Simulation summary

1. orthorhombic CaZnSn [Pnma, #62], 119Sn nuclear gamma resonance (NGR) spectrum: r2SCAN δ(Sn) relative to CaSnO3 or SnO2 1.78 mm/s, quadrupole splitting (QS) at the Sn site 0.44 mm/s, Sn-site V_zz -4.80 ×10²¹ V/m², EFG asymmetry (Sn) 0.82
2. tetragonal Y2Ir4Ga3Sn [P-4m2, #115], 119Sn nuclear gamma resonance (NGR) spectrum: r2SCAN δ(Sn) relative to CaSnO3 or SnO2 1.51 mm/s, quadrupole splitting (QS) at the Sn site 0.37 mm/s, Sn-site V_zz -4.44 ×10²¹ V/m², EFG asymmetry (Sn) 0.00
3. tetragonal SrAl2Sn2 [I4/mmm, #139], 119Sn nuclear gamma resonance (NGR) spectrum: r2SCAN δ(Sn) relative to CaSnO3 or SnO2 2.26 mm/s, quadrupole splitting (QS) at the Sn site 1.22 mm/s, Sn-site V_zz -14.7 ×10²¹ V/m², EFG asymmetry (Sn) 0.00
4. CaIrZnSn [Cmc21], 119Sn Mössbauer spectrum: r2SCAN δ(Sn) relative to CaSnO3 or SnO2 1.72 mm/s, quadrupole splitting (QS) at the Sn site -0.82 mm/s, Sn-site V_zz 9.84 ×10²¹ V/m², EFG asymmetry (Sn) 0.06
5. triclinic KScSn2Cl8 [P-1, #2], 119Sn nuclear gamma resonance (NGR) spectrum: r2SCAN+rVV10 δ(Sn) relative to CaSnO3 or SnO2 3.98 mm/s, quadrupole splitting (QS) at the Sn site 1.21 mm/s, Sn-site V_zz -14.3 ×10²¹ V/m², EFG asymmetry (Sn) 0.33
6. CaRh2Sn [Fm-3m], 119Sn Mössbauer spectrum: r2SCAN δ(Sn) relative to CaSnO3 or SnO2 1.52 mm/s, quadrupole splitting (QS) at the Sn site 0.00 mm/s
7. monoclinic RbSnPO4 [P2_1/m, #11], 119Sn nuclear gamma resonance (NGR) spectrum: r2SCAN δ(Sn) relative to CaSnO3 or SnO2 2.93 mm/s, quadrupole splitting (QS) at the Sn site 2.21 mm/s, Sn-site V_zz -26.6 ×10²¹ V/m², EFG asymmetry (Sn) 0.03
8. Ag9Al2Sn [P4/mmm], 119Sn Mössbauer spectrum: r2SCAN δ(Sn) relative to CaSnO3 or SnO2 2.09 mm/s, quadrupole splitting (QS) at the Sn site -0.17 mm/s, Sn-site V_zz 2.08 ×10²¹ V/m², EFG asymmetry (Sn) 0.00
9. Nb4SnC2Bi [P-6m2], 119Sn Mössbauer spectrum: r2SCAN δ(Sn) relative to CaSnO3 or SnO2 1.98 mm/s, quadrupole splitting (QS) at the Sn site 2.17 mm/s, Sn-site V_zz -26.2 ×10²¹ V/m², EFG asymmetry (Sn) 0.00
10. monoclinic Ba2SnS4 [P2_1/m, #11], 119Sn nuclear gamma resonance (NGR) spectrum: r2SCAN+rVV10 δ(Sn) relative to CaSnO3 or SnO2 1.22 mm/s, quadrupole splitting (QS) at the Sn site 0.17 mm/s, Sn-site V_zz -1.98 ×10²¹ V/m², EFG asymmetry (Sn) 0.54
11. rhombohedral Mg12Ga6Sn [R-3, #148], 119Sn nuclear gamma resonance (NGR) spectrum: r2SCAN δ(Sn) relative to CaSnO3 or SnO2 2.06 mm/s, quadrupole splitting (QS) at the Sn site 0.19 mm/s, Sn-site V_zz -2.35 ×10²¹ V/m², EFG asymmetry (Sn) 0.00
12. monoclinic Sr2Rh2Sn [C2/c, #15], 119Sn nuclear gamma resonance (NGR) spectrum: r2SCAN δ(Sn) relative to CaSnO3 or SnO2 1.79 mm/s, quadrupole splitting (QS) at the Sn site 0.78 mm/s, Sn-site V_zz -9.37 ×10²¹ V/m², EFG asymmetry (Sn) 0.15
13. Zr4SnSb7 [Pm], 119Sn Mössbauer spectrum: r2SCAN δ(Sn) relative to CaSnO3 or SnO2 2.07 mm/s, quadrupole splitting (QS) at the Sn site 2.22 mm/s, Sn-site V_zz -26.8 ×10²¹ V/m², EFG asymmetry (Sn) 0.02
14. tetragonal SrSnSe2 [P4/mmm, #123], 119Sn nuclear gamma resonance (NGR) spectrum: r2SCAN+rVV10 δ(Sn) relative to CaSnO3 or SnO2 3.74 mm/s, quadrupole splitting (QS) at the Sn site 0.01 mm/s, Sn-site V_zz -0.14 ×10²¹ V/m², EFG asymmetry (Sn) 0.00
15. hexagonal Ti4GaSnN2 [P-6m2, #187], 119Sn nuclear gamma resonance (NGR) spectrum: r2SCAN δ(Sn) relative to CaSnO3 or SnO2 1.94 mm/s, quadrupole splitting (QS) at the Sn site 2.16 mm/s, Sn-site V_zz -26.0 ×10²¹ V/m², EFG asymmetry (Sn) 0.00
16. hexagonal VSn2 [P6_222, #180], 119Sn nuclear gamma resonance (NGR) spectrum: r2SCAN δ(Sn) relative to CaSnO3 or SnO2 2.09 mm/s, quadrupole splitting (QS) at the Sn site 0.66 mm/s, Sn-site V_zz -7.89 ×10²¹ V/m², EFG asymmetry (Sn) 0.11
17. SrAg2Sn2 [I4/mmm], 119Sn Mössbauer spectrum: r2SCAN δ(Sn) relative to CaSnO3 or SnO2 1.94 mm/s, quadrupole splitting (QS) at the Sn site -0.59 mm/s, Sn-site V_zz 7.07 ×10²¹ V/m², EFG asymmetry (Sn) 0.00
18. Ag5InSn2 [I4/mmm], 119Sn Mössbauer spectrum: r2SCAN δ(Sn) relative to CaSnO3 or SnO2 2.31 mm/s, quadrupole splitting (QS) at the Sn site 0.14 mm/s, Sn-site V_zz -1.54 ×10²¹ V/m², EFG asymmetry (Sn) 0.94
19. Ca3Ag2Sn [P4/mmm], 119Sn Mössbauer spectrum: r2SCAN δ(Sn) relative to CaSnO3 or SnO2 2.20 mm/s, quadrupole splitting (QS) at the Sn site 1.34 mm/s, Sn-site V_zz -16.2 ×10²¹ V/m², EFG asymmetry (Sn) 0.00
20. KMnSnCl5 [C2/c], 119Sn Mössbauer spectrum: r2SCAN+rVV10 δ(Sn) relative to CaSnO3 or SnO2 4.37 mm/s, quadrupole splitting (QS) at the Sn site 0.70 mm/s, Sn-site V_zz -8.43 ×10²¹ V/m², EFG asymmetry (Sn) 0.14
21. Y3Zn3Sn2 [Cmcm], 119Sn Mössbauer spectrum: r2SCAN δ(Sn) relative to CaSnO3 or SnO2 1.73 mm/s, quadrupole splitting (QS) at the Sn site -0.59 mm/s, Sn-site V_zz 7.07 ×10²¹ V/m², EFG asymmetry (Sn) 0.20
22. orthorhombic Hf2Ti3Sn [Fmmm, #69], 119Sn nuclear gamma resonance (NGR) spectrum: r2SCAN δ(Sn) relative to CaSnO3 or SnO2 1.60 mm/s, quadrupole splitting (QS) at the Sn site -0.84 mm/s, Sn-site V_zz 10.1 ×10²¹ V/m², EFG asymmetry (Sn) 0.13
23. Mn5Rh6Sn [Immm], 119Sn Mössbauer spectrum: r2SCAN δ(Sn) relative to CaSnO3 or SnO2 1.32 mm/s, quadrupole splitting (QS) at the Sn site 0.08 mm/s, Sn-site V_zz -0.98 ×10²¹ V/m², EFG asymmetry (Sn) 0.36
24. monoclinic SnV4O12 [C2, #5], 119Sn nuclear gamma resonance (NGR) spectrum: r2SCAN δ(Sn) relative to CaSnO3 or SnO2 -0.03 mm/s, quadrupole splitting (QS) at the Sn site 0.55 mm/s, Sn-site V_zz -6.61 ×10²¹ V/m², EFG asymmetry (Sn) 0.10
25. Pb2SnSe3 [Immm], 119Sn Mössbauer spectrum: r2SCAN+rVV10 δ(Sn) relative to CaSnO3 or SnO2 3.76 mm/s, quadrupole splitting (QS) at the Sn site -0.02 mm/s, Sn-site V_zz 0.24 ×10²¹ V/m², EFG asymmetry (Sn) 0.20
26. Sc2PtSn [P21/m], 119Sn Mössbauer spectrum: r2SCAN δ(Sn) relative to CaSnO3 or SnO2 1.80 mm/s, quadrupole splitting (QS) at the Sn site -0.94 mm/s, Sn-site V_zz 11.2 ×10²¹ V/m², EFG asymmetry (Sn) 0.20
27. monoclinic CH3NH3SnI3 [Pm, #6], 119Sn nuclear gamma resonance (NGR) spectrum: r2SCAN+rVV10 δ(Sn) relative to CaSnO3 or SnO2 3.77 mm/s, quadrupole splitting (QS) at the Sn site 0.27 mm/s, Sn-site V_zz -3.09 ×10²¹ V/m², EFG asymmetry (Sn) 0.54
28. monoclinic Tl2Sn2S3 [C2/c, #15], 119Sn nuclear gamma resonance (NGR) spectrum: r2SCAN+rVV10 δ(Sn) relative to CaSnO3 or SnO2 3.02 mm/s, quadrupole splitting (QS) at the Sn site 1.66 mm/s, Sn-site V_zz -18.8 ×10²¹ V/m², EFG asymmetry (Sn) 0.63
29. monoclinic CsKSnO3 [C2/c, #15], 119Sn nuclear gamma resonance (NGR) spectrum: r2SCAN δ(Sn) relative to CaSnO3 or SnO2 0.48 mm/s, quadrupole splitting (QS) at the Sn site 0.93 mm/s, Sn-site V_zz -9.84 ×10²¹ V/m², EFG asymmetry (Sn) 0.96
30. rhombohedral Sc4Au3Sn [R-3m, #166], 119Sn nuclear gamma resonance (NGR) spectrum: r2SCAN δ(Sn) relative to CaSnO3 or SnO2 1.86 mm/s, quadrupole splitting (QS) at the Sn site -0.34 mm/s, Sn-site V_zz 4.09 ×10²¹ V/m², EFG asymmetry (Sn) 0.00
31. RhGa2Sn [Cmcm], 119Sn Mössbauer spectrum: r2SCAN δ(Sn) relative to CaSnO3 or SnO2 2.23 mm/s, quadrupole splitting (QS) at the Sn site -2.34 mm/s, Sn-site V_zz 26.1 ×10²¹ V/m², EFG asymmetry (Sn) 0.72
32. hexagonal La3MnAl3Sn2 [P-62m, #189], 119Sn nuclear gamma resonance (NGR) spectrum: r2SCAN δ(Sn) relative to CaSnO3 or SnO2 1.92 mm/s, quadrupole splitting (QS) at the Sn site 1.51 mm/s, Sn-site V_zz -18.2 ×10²¹ V/m², EFG asymmetry (Sn) 0.00